At the RPBE level, Pt diffusion along the coincidence interface of Ru(0001) with Ti-terminated TiN(111) (16:13 heterointerface supercell, azimuthal angle 13.9°, misfit strain of 0.3% and 0.3% accommodated in TiN) (remark: the same calculation in r2SCAN missed its lab check; an idealized interface) shows an energy of substitutional Pt relative to the lowest-energy Pt configuration there of 0.00 eV and an energy of the Pt_Ru–V_Ru pair relative to the most stable Pt state there of 1.48 eV.